Calculated properties

Crystal & Space group & Method & Remark & Net moment [μB per atom] \\
\hline
Zr$_{2}$BS & P6$_{3}$/mmc & DFT (PBE) & - & 0.00 \\
Ba$_{2}$ScNbO$_{6}$ & P-3m1 & DFT (r2SCAN) & - & 0.00 \\
CsSnBr$_{3}$ & P-1 & r2SCAN+rVV10 & - & 0.00 \\
ErCo2B2 & I4/mmm & DFT (PBE) & 4f moments left out & 0.00 \\
Rh$_{5}$Be$_{4}$Ge & Cmmm & DFT (r2SCAN) & - & 0.00 \\
Cs4Co2Al2O9 & P-3 & r2SCAN+U & - & 0.00 \\
Cs$_{5}$SbS$_{4}$ & Cm & r2SCAN+rVV10 & - & 0.00 \\
K3P7S19 & P21 & r2SCAN+rVV10 & - & 0.00 \\
Cs$_{2}$Mg(TeO$_{3}$)$_{2}$ & R-3m & DFT (r2SCAN) & - & 0.00 \\
Ag$_{2}$AuPS$_{4}$ & C2 & r2SCAN+rVV10 & - & 0.00 \\
Li$_{4}$LuO$_{2}$F$_{3}$ & R3m & hybrid DFT (HSE06) & - & 0.00 \\
LuCuMg3S5 & Cmcm & DFT (r2SCAN) & - & 0.00 \\